Calculated properties

Crystal & Symmetry & System & Functional & Mean nearest-neighbour distance [angstrom] & Height difference between the highest and lowest nuclei in the film [angstrom] & Shortest interatomic distance [angstrom] \\
\hline
intermetallic Fe$_2$IrAl$_3$(110) surface & P4/mmm & slab thickness = 8.2 Å & PBEsol & 2.481 & 6.617 & 2.447 \\
BaAs$_3$ (barium arsenide) & P2$_1$/c & (010)-oriented surface, slab thickness = 15.7 Å & r²SCAN & 2.654 & 15.70 & 2.377 \\